Computed values

r²SCAN with a full core hole run on non-crystalline In–Ga–Zn oxide with [In]:[Ga]:[Zn] = 3:1:2, O atom (neighbours Ga at 1.93 Å (which has 4 O), In at 2.23 Å (5 O), In at 2.24 Å (6 O), In at 2.31 Å (5 O)), defect-free, quenched sample 5, 1 eV broadening, energy scale calibrated to ZnO's measured peak (remark: not checked against measurements; a learned potential made the glass) finished: X-ray absorption cross-section σ at O K-edge peak 1 of 2 = 1.14 Mb, oxygen K-edge photoabsorption cross section at peak 2 of 2 = 0.78 Mb
r²SCAN on HSE06 geometries run on aluminium nitride (AlN), point defect Au_{Al}, charge +1, spin 3/2, about C3v symmetry, nucleus: N with 3 Al at 1.89 to 1.91 Å and 1 Au at 2.11 Å, 2.11 Å from the atom with the most spin, mean of 3 alike finished: quadrupolar coupling constant C_Q for nitrogen-14 = 4.05 MHz, Voronoi spin population of the atom = 0.442 electrons
a collision-limit estimate on CCSD(T)//PBE0-D3(BJ) run on gas-phase reaction LaCp2Ph → LaCp2 + Ph (remark: not checked against measurements; a large T1 diagnostic) finished: log10 of the upper limit to the high-pressure-limit rate constant (s⁻¹) at 200 °C = -17.5, log10 of the upper limit to the high-pressure-limit rate constant (s⁻¹) at 300 °C = -11.0, log10 of the upper limit to the high-pressure-limit rate constant (s⁻¹) at 400 °C = -6.4
DFT-r2SCAN run on Ar at a Σ = 19 (116)[1-10] symmetric tilt GB in body-centred cubic Mo, most stable interstitial site, one solute atom per 0.61 nm² (remark: this method missed its lab check) finished: segregation energy relative to a substitutional site in bulk Mo (negative = favorable segregation) = -2.35 eV
HSE06 on r²SCAN geometries run on non-crystalline In–Ga–Zn oxide with [In]:[Ga]:[Zn] = 2:3:1, Ga atom (bonded to 4 O; 1.97 Å from the defect) at an O vacancy (charge +2; the missing O was bonded to 1 In and 2 Ga; nearest metals Ga at 2.0 Å, In at 2.0 Å, Ga at 3.0 Å, Ga at 3.1 Å and Ga at 3.5 Å) (remark: such values missed their lab check; a learned potential made the glass) finished: ⁷¹Ga quadrupole coupling C_Q (eQV_zz/h) = 20.9 MHz
DFT-r2SCAN run on germanium (Ge), Li_{i}-B_{Ge} pair, at the measured lattice, charge 0, C3v symmetry, local vibrational mode: the 2nd highest of 4, 2-fold degenerate (remark: may depend on the cell's size and k-points) finished: harmonic vibrational frequency = 488 cm⁻¹, harmonic local-mode frequency with boron-10 substituted for the defect's boron-11 atom = 510 cm⁻¹
LDA on r²SCAN+rVV10 geometries run on unsupported (100) nanosheet comprising 6 cationic layers of orthorhombic Pbcn-ZrO2, indexed on a 5.0 × 5.6 × 5.2 Å cell, with 1 × (O replaced by 2 F) on each face per 29 Å² cell (remark: not checked against measurements; the Pbcn crystal isn't quite a minimum; the bare film is only metastable) finished: energy of the exchange reaction between the bare film and HF, evolving H2O, per O replaced by 2 F (negative if exothermic) = -3.072 eV
RPBE//rev-vdW-DF2 run on adsorbed Al(N(CH3)3) fragment on the mixed Al–Ru-terminated (110) facet of RuAl (remark: the same calculation in rev-vdW-DF2 missed its lab check) finished: formation energy (reference phases: Al(s), CH4(g), NH3(g), H2(g)) = 1.85 eV
binary-encounter-Bethe (BEB) theory on G0W0 levels//ωB97X-D3(BJ) run on gaseous MnCl(CO)4, name: tetracarbonylchloromanganese (remark: not checked against measurements) finished: peak value of the total electron ionisation cross-section Q_ion = 18.8 Å², peak position of the electron-impact ionization cross section = 92 eV
LAK on r²SCAN geometries run on amorphous indium-zinc oxide (2:1 In:Zn), Zn atom (bonded to 4 O; 3.82 Å from the defect) at an O vacancy holding one H (charge +1; as H on metal; the missing O was bonded to 1 In and 2 Zn; nearest metals Zn at 1.9 Å, In at 1.9 Å, Zn at 2.4 Å, In at 3.4 Å and In at 3.5 Å) (remark: such values missed their lab check; a learned potential made the glass) finished: C_Q (e²qQ/h) of ⁶⁷Zn = -22.6 MHz
HSE06 on r²SCAN+rVV10 geometries run on vacancy-compensated Gd-doped Pca2₁ HfO2, Gd on 6.25% of cation sites and vacancies on 1.56% of O sites, clamped to the polar phase's (001) plane at 0% biaxial strain, in its own lowest orientation, one quasi-random Hf30Gd2O63 cell (remark: not checked against measurements) finished: ΔE relative to the polar Pca2_1 film = 0.0 meV per formula unit
r²SCAN+rVV10//rev-vdW-DF2 run on surface reaction HCOOH* → HCO* + OH* on the (211) facet of Rh precovered with 1.7 acac nm⁻², 1.78 nm² cell, acac: acetylacetonate (remark: the same calculation in rev-vdW-DF2 missed its lab check on clean surfaces' barriers; the slab's lower magnetic state isn't used; the clean surface's cell may differ in width) finished: transition-state destabilization relative to the clean surface, both energies referenced to the gas (positive = less stable) = -0.09 eV
ωB97M-V//r²SCAN+rVV10 run on MnCl2 (bulk) (space group R-3m), etch reaction MnCl2(s) + 2 Hacnac(g) → Mn(acnac)2(g) + 2 HCl(g) (acnac = 4-iminopent-2-en-2-olate) (remark: only r2SCAN+rVV10 has a lab check's verdict; a structure isn't fully relaxed; another spin state is close in energy) finished: total reaction energy per atom removed = 3.35 eV
LDA on rescaled PBEsol geometries run on wolfram (W) (space group Im-3m), step running along the [-111] direction on the (211) facet, unreconstructed, one layer high, from the vicinal (312) surface with terraces 6.7 Å wide (remark: such dipoles came out smaller than the few measured ones) finished: step-edge dipole p_step per unit cell along the step (positive if the work function drops) = -0.047 D
DFT-PBEsol run on dimerized Si(100) slab (2×1 reconstruction, one terminal H per dimer atom), band of the C-C stretch of CH3 bonded to C (mixed with the C-C stretch of CH bonded to two C; the higher in wavenumber of 2 such; 2 modes per cell) at the reacting site after the step Si-H* + Ir(acac)3 → Si-Ir(acac)2* + Hacac, 1.2 nm² cell (remark: not checked against measurements; the product may have lower forms) finished: surface-normal component of the infrared intensity per cell = 1.7 km/mol
DFT-r2SCAN run on amorphous-phase In2O3, O atom (bonded to 4 In; 3.69 Å from the defect) at interstitial H (charge +1; as a hydroxyl; nearest metals In at 2.6 Å, In at 2.7 Å, In at 2.8 Å, In at 2.9 Å and In at 2.9 Å) (remark: not checked against measurements; a learned potential made the glass; without the cell's charged background, about 0.2 eV higher per unit of positive charge; with the core hole its sign may differ) finished: initial-state O 1s binding energy relative to the average for oxygen in the defect-free film = 0.36 eV, initial-state O 1s core-level binding energy shift relative to the same atom in the defect-free structure = 0.11 eV